compound, system, method, remark, "infrared intensity (per cell, summed over both in-plane directions) [km/mol]"
α-cristobalite SiO2(101) with 4.9 single silanols per nm², "band of the symmetric C-H stretch of CH3 bonded to C (3 modes per cell) at the reacting site after the step O-HfCl3* + tBuOH → O-HfCl2(OtBu)* + HCl (earlier: HfCl4 binds at O-H and loses Cl as HCl), 1.6 nm² cell", DFT-PBEsol, "not checked against measurements; the product may have lower forms; rough, from few k-points", 29